amorphous Ga-Zn oxide (Ga:Zn = 1:1), Ga atom (bonded to 4 O at 1.81 to 1.97 Å), defect-free, quenched sample 8; r²SCAN with semicore states (remark: such values missed their lab check; a learned potential made the glass); C_Q (e²qQ/h) of ⁷¹Ga: -22.3 MHz
silicon carbide (SiC) (space group No. 186), interstitial O at the core of the basal 30° Shockley partial dislocation with Si core atoms, 4H polytype, Burgers vector 1/3⟨1-100⟩, line along ⟨11-20⟩, glide plane (0001), core structure: glide set, with its core atoms paired along the line, one defect per 12.3 Å of line; r²SCAN (remark: this method missed its lab check in Si); dislocation binding energy for a Fermi level 0.44 eV above the valence band maximum, positive if attractive: 2.71 eV; dislocation binding energy for a Fermi level 2.44 eV above the valence band maximum, positive if attractive: 1.88 eV
wurtzite zinc oxide (space group No. 186), indium–silver defect pair (In_Zn–Ag_Zn), charge +1, spin 1/2, about C1 symmetry, nucleus: Zn with 4 O at 1.96 to 1.99 Å, 3.06 Å from the atom with the most spin; DD-PBE0 on HSE06 geometries (remark: the isotropic part lacks core polarization); isotropic hyperfine coupling constant of ⁶⁷Zn: -5.71 MHz; axial hyperfine parameter b(⁶⁷Zn) (where A∥ = a + 2b): 0.78 MHz
one Hf adatom at the triangular-microfaceted B step of the Ag(111) surface; GGA-PBEsol (remark: the same calculation in r2SCAN+rVV10 missed its lab check on barriers; the adatom is metastable, as it's lower once it enters or rearranges the surface); upper-terrace diffusion barrier (hopping): 0.025 eV; step-edge diffusion barrier (hopping along the step's foot): 0.350 eV; step-descent barrier by hopping, from the upper step edge: 0.941 eV; ESB for a descending hop (descent transition state relative to terrace transition state): 0.916 eV; step-descent barrier by exchange, from the upper step edge: 0.046 eV; Ehrlich-Schwoebel (ES) barrier, exchange mechanism, as descent saddle minus terrace saddle: 0.021 eV
ordered Hf0.5Zr0.5O2 (space group No. 7), tantalum–carbon defect pair (Ta_Hf–C_O), polar orthorhombic phase, Hf and Zr in alternate (001) planes, charge 0, spin 1/2, on the O site with 2 Hf and 1 Zr at a mean 2.11 Å, about C1 symmetry, nucleus: O with 2 Zr at 2.03 to 2.15 Å and 1 Hf at 2.12 Å, 2.91 Å from the atom with the most spin; PBEsol on HSE06 geometries (remark: this charge is never the stable one); isotropic ¹⁷O HFCC: -8.09 MHz; ¹⁷O anisotropic hfi parameter (A∥ − a)/2: -3.49 MHz; ¹⁷O quadrupole coupling constant: 1.37 MHz; spin density integrated over the atom's Voronoi cell: 0.022 electrons
amorphous oxide of Ga and Zn in the atomic ratio 2:1, Ga atom (bonded to 4 O at 1.80 to 1.89 Å), melt-quench model no. 5, without defects; LAK on r²SCAN geometries (remark: such values missed their lab check; a learned potential made the glass; the sign means little, as η is near 1); C_Q (e²qQ/h) of ⁷¹Ga: -16.0 MHz
polar orthorhombic (Pca21) Hf0.5Zr0.5O2 with Be on 3.12% of the cation sites and compensating vacancies on 1.56% of the O sites, (001) film at +2% biaxial strain, one quasi-random Zr16Hf15BeO63 cell, uniform polarization reversal with the polar and spacer layers swapping roles; r²SCAN+rVV10 (remark: not checked against measurements; the path passes a structure below both polar states); transition-state energy for polarization switching, relative to the initial polar state: 24.9 meV per formula unit
Hf2Si2O5N2 (amorphous), reaction Hf-O + NH3 → Hf-NH2 + H-O of one molecule with one Hf-O bond, minimum over the sampled bonds of this type; PBE0-D3(BJ) on r²SCAN+rVV10 geometries (remark: the same calculation in r2SCAN+rVV10 missed its lab check on reaction energies; a learned potential made the glass; the search is unsure in glasses with a metal; the attacked bond doesn't fully break); Δ_rE relative to the infinitely separated molecule and glass, negative if exoergic: -1.55 eV
single adatom of Hf at a step of type A (square microfacet) on Rh(111); transition-state theory on r²SCAN+rVV10 with PBEsol's prefactor (remark: this method missed its lab check on barriers; the slab's magnetism may be an artefact; the prefactor is assumed, and may be tenfold off); exchange rate per path for step descent at 25 °C: 3.4e+06 s⁻¹; exchange rate per path for step descent at 100 °C: 4.8e+07 s⁻¹; exchange rate per path for step descent at 250 °C: 9.9e+08 s⁻¹; exchange rate per path for step descent at 400 °C: 5.3e+09 s⁻¹
Ge dangling bond bonded to two Si atoms and one Ge atom near the interface between SiO2 and fully relaxed Si0.25Ge0.75(001), 0.9 Å into the Si0.25Ge0.75 from interface 1, total charge -1, reaction: Ge-H + H in a bond of the channel → bare Ge + H2; HSE06 (remark: one path at one site in one model; the bonds that change differ from those named; this method missed its lab check); energy of the initial state relative to the neutral dangling bond alone, H2 in the gas and an electron at the conduction edge of Si0.25Ge0.75: -0.17 eV; energy of the transition state relative to the neutral dangling bond alone, H2 in the gas and an electron at the conduction edge of Si0.25Ge0.75: 0.28 eV; energy of the final state relative to the neutral dangling bond alone, H2 in the gas and an electron at the conduction edge of Si0.25Ge0.75: -0.58 eV
wurtzite Al0.67Sc0.33N (0001) film on a W(110) bottom contact and under an Al(111) top contact, electrodes shorted, 8 cation planes thick, ordered alloy with zigzag chains of the rarer cation, bcc W and fcc Al strained to fit the film, abrupt single-domain model, polarized away from the top interface, at the interface that the polarization points toward; r²SCAN+rVV10 (remark: not checked against measurements; an electrode reconstructed); areal density of contacts between scandium in the film and tungsten in the electrode: 16.9 per nm²; minimum d(Sc–W) across the interface (film Sc, electrode W): 2.78 angstrom; average Sc(film)–W(electrode) contact distance: 3.48 angstrom
MgZn7Se8 (space group F-43m), interstitial Si, an ordered alloy; DD-RSH-CAM (remark: the guest may have taken a host atom's site); shortest Si–Se separation, defect charge +4: 2.27 angstrom
Sb_6/RuAl(110) (clean surface), most stable horizontal arrangement; GGA-PBEsol; shortest Sb-Sb internuclear distance in the cluster: 3.15 angstrom; shortest adsorbate–Ru(surface) distance: 2.58 angstrom; sum of the Bader charges of the cluster atoms: 0.07 e; net Hirshfeld spin moment of the cluster: 0.0 μ_B; adhesion energy of the cluster to the support, without cluster relaxation energy (positive = attractive): 18.52 eV
amorphous oxide of In and Ga in the atomic ratio 1:2, O atom (bonded to 1 In and 2 Ga; to 2 In and 2 Ga without the defect; 3.27 Å from the defect) at an O vacancy holding one H (charge -1; as H on metal; the missing O was bonded to 1 In and 2 Ga; nearest metals Ga at 1.8 Å, In at 2.1 Å, Ga at 2.4 Å, In at 3.0 Å and Ga at 3.6 Å); HSE06 on r²SCAN geometries (remark: such values missed their lab check; a learned potential made the glass; it may ionize in a larger cell; metals trap two of the electrons, and in HSE06 such forms are almost never as stable as charge +1); ¹⁷O QCC (C_Q): -3.54 MHz
ZrSiO4 (space group I41/amd), vacancy of O next to a vacancy of O, charge -2, atom: Zr with 5 O at 2.14 to 2.52 Å and 1 Si at 2.69 Å, 1.7 Å from the defect; r²SCAN ΔSCF (remark: such values missed their lab check, which had only other elements); Zr 3d initial-state CLS vs. defect-free bulk: -2.21 eV
gas-phase reaction of BCl3 and Si(CH3)3(N(CH3)2) yielding BCl2N(CH3)2 and SiCl(CH3)3; r²SCAN-D4//ωB97X-D3(BJ) (remark: not checked against measurements); reaction enthalpy ΔH_r (298 K): -122.6 kJ/mol
reaction RuCp2* + O* → Ru(Cp)* + cyclo[CH(O)CHCHCHCH]* on Ru(10-15); harmonic transition-state theory on RPBE//rev-vdW-DF2 (remark: an adsorbate's ring lies on the surface, and has nearly left its metal; only an estimate, as no saddle converged); log10 of the reverse rate constant in s⁻¹ at 300 °C, per site at unit coverages: -9.9
non-crystalline HfO2 layer over a non-crystalline In3GaZn2O8 underlayer, Zn atom (bonded to 3 O at 2.01 to 2.15 Å and 1 In at 2.65 Å; 1.7 Å from the defect's centre; 0.1 Å into the amorphous In3GaZn2O8 from the interface) at an O vacancy (charge 0; 0.4 Å into the amorphous HfO2 from the interface) in a stack; r²SCAN ΔSCF on HSE06 geometries (remark: atoms' shifts narrowly missed their lab check; one small model of the interface); ΔE_B(Zn 2p) referenced to the average line position inside the a-In3GaZn2O8 layer without the defect: -0.07 eV
2H-aluminum nitride, palladium substituting for aluminum (Pd_Al), charge +1, spin 1, about C3v symmetry, nucleus: Al with 4 N at 1.87 to 1.93 Å, 3.19 Å from the atom with the most spin, mean of 3 alike; r²SCAN on HSE06 geometries; ²⁷Al quadrupolar coupling constant: 4.00 MHz; spin density integrated over the atom's Voronoi cell: 0.003 electrons
amorphous In-Ga-Zn-O (In:Ga:Zn = 5:1:6), O atom (bonded to 1 In, 1 Ga and 2 Zn; 2.72 Å from the defect) at an O vacancy (charge 0; the missing O was bonded to 1 In, 1 Ga and 2 Zn; nearest metals Ga at 1.4 Å, Zn at 1.6 Å, Zn at 1.7 Å, In at 2.7 Å and Zn at 3.3 Å); HSE06 on r²SCAN geometries (remark: such values missed their lab check; a learned potential made the glass; the sign means little, as η is near 1); ¹⁷O QCC (C_Q): 2.44 MHz
Ag interstitial in a-SiOCN with 11% H, in charge state +1, E_F = (E_VBM + E_CBM)/2, averaged over the most favourable site per cell; r²SCAN+rVV10 on r²SCAN geometries (remark: not checked against measurements; the glass is a bond-switching model); E_sol vs. bulk Ag: 1.89 eV; solution energy with a gas-phase Ag atom as reference: -1.28 eV
reconstructed bare β-Si3N4(0001), one impact of a neutral 25 eV O atom, incidence along the surface normal, impact parameter 1.78 Å with respect to N at 0.8 Å depth and 0.46 Å with respect to Si at 1.9 Å depth, surface temperature 0 K, depth counted downward from the top host atom; r²SCAN molecular dynamics (remark: one trajectory, not a mean); potential energy change at 0.5 fs: -0.18 eV; potential energy change at 4.1 fs: -0.38 eV; potential energy change at 7.7 fs: -0.37 eV; potential energy change at 11.3 fs: -0.12 eV; potential energy change at 15.6 fs: 15.09 eV; potential energy change at 16.2 fs: 16.22 eV
molybdenum phosphide (MoP) (space group No. 187), (10-10) surface plane, WC-type structure, 16.8 Å slab, cut between atomic planes 1.87 Å apart, with P outermost on one side and Mo on the other, reconstructed in a cell of 6.36 × 6.47 Å, on the side cut with P outermost, for the Mo atom 1.04 Å below the outermost atom; r²SCAN (remark: r2SCAN probably overstates the clean faces' magnetism); Bader charge: 0.87 e; d_min(Mo–P), lower of 2 distinct values: 2.414 angstrom; longer of the 2 distinct Mo–P nearest-neighbour distances: 2.416 angstrom
V_O with 2 N substituting for 2 adjacent O, near the amorphous HfO2/amorphous InGa3Zn2O8 interface, 0.2 Å deep in a-HfO2, measured from interface 1; HISS (remark: one site in one model; shallow levels aren't counted; includes a wider rearrangement of the stack; the defect moves or rebonds away from this site; a nearby site is lower; a lower state of another sort isn't counted; a more oxidized form may be more stable); equilibrium charge state for E_F = E_VBM of a-InGa3Zn2O8: 6 e
Ca,Ta-codoped polar orthorhombic ZrO2 (Pca2₁) with 6.25% Ca and 12.5% Ta on the cation sites, at zero stress, single quasirandom Zr26Ta4Ca2O64 supercell without domain walls, tensor axes: 1 long axis, 3 along P (P = 0 in fluorite); HSE06 (remark: not checked against measurements); piezoelectric coefficient e33: -1.33 C/m2; piezoelectric coefficient e31: -2.31 C/m2; piezoelectric coefficient e32: -1.79 C/m2; piezoelectric coefficient e15: -0.27 C/m2; piezoelectric coefficient e24: 0.84 C/m2
NH2-terminated α-cristobalite SiO2(101) at 4.9 NH2 nm⁻², etch step (*O)3Si(NH2) + HCl(g) → (*O)3SiCl + NH3(g) (HCl replacing NH2), 1.63 nm² slab model; transition-state theory on HSE06-D3(BJ)//r²SCAN+rVV10 with a ωB97M-V cluster correction (remark: r2SCAN+rVV10 missed its lab check on barriers; a higher saddle may lie on the way; a lower path may exist; a proton is already shared or passed in the adsorbed state; the saddle covers only a later part of the step; the surface is metastable, as it has a lower form); log₁₀[k(25 °C)/s⁻¹] for reaction from the adsorbed complex: -6.4; log₁₀[k(250 °C)/s⁻¹] for reaction from the adsorbed complex: 2.1; log₁₀[k(600 °C)/s⁻¹] for reaction from the adsorbed complex: 6.7
hafnium oxide (HfO2) (space group No. 29), indium substituting for hafnium (In_Hf), charge +1, spin 1, about C1 symmetry, nucleus: In with 7 O at 2.06 to 2.44 Å, part of the defect, 2.33 Å from the atom with the most spin; PBEsol on HSE06 geometries (remark: a lower, rearranged state exists; the electron may be partly the host's own); indium-115 quadrupole coupling constant eQV_zz/h: -158 MHz; spin density integrated over the atom's Voronoi cell: 0.001 electrons
amorphous oxide of In and Ga in the atomic ratio 3:1, In atom (bonded to 5 O at 2.02 to 2.27 Å), melt-quench model no. 5, without defects; LAK on r²SCAN geometries (remark: such values missed their lab check, which had only other elements; a learned potential made the glass); ¹¹⁵In nuclear quadrupole coupling constant (C_Q): -146 MHz
5-atom Mn nanocluster on bare Si-Co-Si-terminated CoSi2(111), most stable horizontal arrangement; r²SCAN+rVV10 (remark: the flat form isn't level); shortest Mn-Mn internuclear distance in the cluster: 2.48 angstrom; shortest adsorbate–Si(surface) distance: 2.34 angstrom; sum of the Bader charges of the cluster atoms: 2.09 e; net Hirshfeld spin moment of the cluster: 0.2 μ_B; adhesion energy of the cluster to the support, without cluster relaxation energy (positive = attractive): 15.24 eV
a shorted capacitor of tetragonal (P4mm) PbTiO3 (001) between Co-ended CoAl(001) electrodes, 16 cation planes thick, ending in TiO2 below and PbO above, CsCl-type CoAl strained to fit the film, abrupt single-domain model, polarized toward the top interface; LDA on r²SCAN+rVV10 geometries (remark: not checked against measurements; carriers spilled into the film in r2SCAN+rVV10, so barriers and fields reflect a pinned band edge, not the interface); out-of-plane electric field in the film (negative when opposite to the polarization): -2.7 MV/cm
amorphous oxide of In and Zn in the atomic ratio 1:5, Zn atom (bonded to 3 O; to 4 O without the defect; 2.37 Å from the defect) at an O vacancy (charge 0; the missing O was bonded to 1 In and 3 Zn; nearest metals Zn at 1.5 Å, Zn at 2.0 Å, Zn at 2.4 Å, In at 2.5 Å and Zn at 3.1 Å); r²SCAN (remark: not checked against measurements; a learned potential made the glass; with the core hole its sign may differ); initial-state Zn 1s core-level binding energy shift relative to the Zn average in the defect-free film: 0.71 eV; initial-state Zn 1s core-level binding energy shift relative to the same atom in the defect-free structure: 0.57 eV
a-Al2O3 (7.2 F/nm²), surface Al atom (bonded to F and 4 O, and to I of the adsorbate; 1.9 Å below the adsorbate-free surface's top heavy atom) beside intact adsorbed SiH2I2, coverage 0.90 × 10¹⁴ cm⁻²; PBEsol ΔSCF on r²SCAN+rVV10 geometries (remark: its lab check passed, but had no case like this; one small patch, and a learned potential made the glass; the surface is metastable, as it has a lower form); Al 2p3/2 core-level shift with respect to the substrate line: 0.52 eV